DFT results

## C₃La₂Rh₅ in P4/mbm
DFT (r2SCAN) results
DOS at EF: 0.59 per eV per atom

## B₂CoNb₂ in P4/mbm
DFT (r2SCAN) results
DOS at EF: 0.31 per eV per atom

## Fe₈Sn in I4/mmm
DFT (r2SCAN) results
DOS at EF: 0.69 per eV per atom

## Y3RhPt2InGe2 in Amm2
DFT (r2SCAN) results
DOS at EF: 0.43 per eV per atom